First-principles data

When GaP [R-3m] (+1% biaxial strain in the (11-20) plane) is calculated with GGA-PBEsol (remark: doubtful), the static k value is 14.1. Experimentally, unstrained GaP (cubic, F-43m) has a static permittivity of 11.11. When Re3MoO12 [P4/mmm] is calculated with GGA-PBEsol (remark: doubtful), the enthalpy of formation is -1.75 eV atom⁻¹. When Hf2SrCaO6 [Amm2] is calculated with PBE0@PBE, the calculated E_gap is 6.43 eV. When AlIn3P4 [P-4m2] (lattice fixed to that of Ga3AlP4) is calculated with GGA-PBEsol, the lowest Γ-point phonon frequency excluding acoustic modes (imaginary reported as negative) is -25.41 cm-1, the mean clamped-ion dielectric constant is 9.579 and the long-wavelength index of refraction (isotropic average) is 3.095. We ran MACE-MPA-0 (machine-learned potential) on Sc2Si3N4O3 [P-421m] (remark: without LO-TO splitting) and found that its maximum zone-center phonon frequency (no LO-TO splitting) is 1055 cm-1. When Sr2HfPbO6 [Amm2] is calculated with GGA-PBEsol, the atomic volume is 14.7 Å3/atom. We ran GGA-PBEsol on NiPtCo [P3m1] and found that its DOS within ~0.2 eV of E_F is 1.173 states/eV per atom, its mean magnitude of the group velocity on the Fermi surface is 3.267 10⁵ m/s, its spin polarization around the Fermi energy is -70.41 %, its highest spin magnetic moment among all atomic sites is 1.813 μ_B, its polarization-averaged intraband plasma energy is 6.649 eV and its Drude plasma frequency for light polarized in the basal plane is 7.177 eV. We ran GGA-PBEsol on NaMgHBr2 [P2/m] and found that its enthalpy of formation is -1.14 eV atom⁻¹.